DFT results

- intermetallic In5Bi6 (space group Immm): r2SCAN+rVV10 states at the Fermi level 0.47 per eV per atom